Simulation summary

r²SCAN+SOC gives Ge5S2Se2Te [R3m] (remark: doubtful: it includes the strain energy of another functional's geometry) a formation energy from the elements of -0.1 eV per atom.
rev-vdW-DF2 gives ordered Ba<sub>0.5</sub>Ca<sub>0.5</sub>O<sub>10</sub> [#139] a formation energy from the elements of -0.5 eV per atom.
DFT-PBEsol predicts that WTi<sub>5</sub>Ge<sub>2</sub>Si<sub>2</sub> [#65] has a formation energy from the elements of -0.4 eV per atom.
N12 gives AuBO<sub>2</sub> [#15] (remark: doubtful: it includes the strain energy of another functional's geometry) a formation energy from the elements of -1.4 eV per atom.